Calculated properties

| compound | space group | theory | result |
|---|---|---|---|
| Ga3Ti2V | Immm, #71 | r2SCAN meta-GGA | bulk modulus 120 GPa |
| Co2EuSi2 | I4/mmm, #139 | r2SCAN meta-GGA | volume scaling exponent of the magnetic moment 0.08; bulk modulus under hydrostatic loading 107 GPa |
| Tl2ZnVF6 | Fm-3m | r2SCAN+U | magnitude of the spin contribution to the vanadium magnetic moment in the presence of SOC 2.30 μB; net spin magnetic moment including spin–orbit interaction 3.00 μB per formula unit |
| Ba4O10PtTi2 | Cmce, #64 | r2SCAN meta-GGA | mean Ba Bader volume 23.0 Å^3; mean Pt Bader volume 12.1 Å^3; mean Ti Bader volume 6.9 Å^3; mean O Bader volume 13.6 Å^3 |
| wöhlerite (Ca4FNa2NbO17Si4Zr) | - | r2SCAN meta-GGA | effective hole mass parallel to a 8.1 mₑ; hole mass along the b-axis 8.6 mₑ |
| AsSc4SiTe2 | P2/m, #10 | r2SCAN meta-GGA | worst-axis ρ_0λ 34.8 ×10⁻¹⁶ Ω m² |
| C16H20AuN4NaO4S6 | P-1 | r2SCAN+rVV10 | electron effective mass for density of states calculations 4.4 mₑ; effective conduction band density of states (300 K) 2.3e+20 cm⁻³; gap to the next-higher conduction band 0.03 eV; hole eff. mass 1.5 mₑ; hole density-of-states effective mass 4.8 mₑ; VB effective density of states at 300 K 2.7e+20 cm⁻³ |
| La2SbSe | R-3m, #166 | r2SCAN+rVV10 | minimum lanthanum–selenium bond distance d_min 3.11 Å; minimum lanthanum–antimony bond distance d_min 3.20 Å |
| La2Pd4AgSi3 | P-4m2 | r2SCAN meta-GGA | bulk modulus 123 GPa |
| CsH3 | Cmcm, #63 | r2SCAN meta-GGA | volume per atom 21 Å^3/atom |
| Rh2Y3Zn9 | Immm, #71 | r2SCAN meta-GGA | enthalpy of formation -0.5 eV/atom |
| LaTaO4 | Cmc21 | r2SCAN meta-GGA | bulk modulus 140 GPa |
| ordered Mg1.5Zn0.5Pd3 | P21/m, #11 | r2SCAN meta-GGA | Fermi-level density of states 0.30 per eV per atom |
| CHCl3 | Pnma, #62 | r2SCAN+rVV10 | energy above the convex hull 60 meV atom⁻¹; cohesion energy 3.15 eV/atom; density 2.05 g/cc |
| TaWMo | P3m1 | r2SCAN meta-GGA | hyperbolic spectral bandwidth Δ(ħω) 0.00 eV; average interband dielectric loss factor ε″ over the 800–2500 nm band 38 |
| CaLiNp2O8 | Cm, #8 | r2SCAN+U | theoretical band-gap energy 1.3 eV |
| Mg2InVO6 | R3 | r2SCAN meta-GGA | minimum vanadium–oxygen bond distance d_min 1.78 Å; minimum magnesium–oxygen bond distance d_min 1.98 Å; minimum indium–oxygen bond distance d_min 2.05 Å |
| CoKO8Tc2 | P-3, #147 | r2SCAN+U | volume per atom 16 Å^3/atom |
| Ba3Pd4In4 | I-43m | r2SCAN meta-GGA | imaginary part of the dielectric constant due to interband transitions at 3 eV 7.5; imaginary part of the dielectric constant due to interband transitions at 5 eV 3.7 |
| Mn6SiB2 | Immm | r2SCAN meta-GGA | enthalpy of formation -0.2 eV/atom |
| Ca4PdZn | P4/mmm | r2SCAN meta-GGA | V_zz at the Pd nucleus 0.19 ×10²¹ V/m²; EFG asymmetry parameter η at the Pd site 0.00; magnitude of e²qQ/h at the Pd site 3.04 MHz; highest ν_NQR(Pd) 0.913 MHz; V_zz at the Zn nucleus 0.71 ×10²¹ V/m²; EFG asymmetry parameter η at the Zn site 0.00 |
| K2MnS3 | Cmcm, #63 | r2SCAN+rVV10 | ⟨q_Bader⟩(K) 0.82 e; ⟨q_Bader⟩(Mn) 1.27 e; ⟨q_Bader⟩(S) -0.97 e |
| Na2HPO4·H2O | P-1 | r2SCAN meta-GGA | shear elastic modulus 22.4 GPa; Young's modulus 57.5 GPa; ν 0.28; density 2.42 g/cc; bulk modulus under hydrostatic loading 43.2 GPa; A_U 0.42 |
| Ba2Sr5 | C2/m | r2SCAN meta-GGA | shear elastic modulus 5.7 GPa; Young's modulus 14.5 GPa; ν 0.27; density 2.90 g/cc; bulk modulus under hydrostatic loading 10.4 GPa; A_U 5.0 |